First-principles data

* In4AsSb3 (P-4m2), at 2 GPa: DFT-PBE relative volume change -4.470 %
* Fe5Co2PdNi2 (P4/mmm, No. 123), at p = 2 GPa: DFT-PBE relative volume change -1.057 %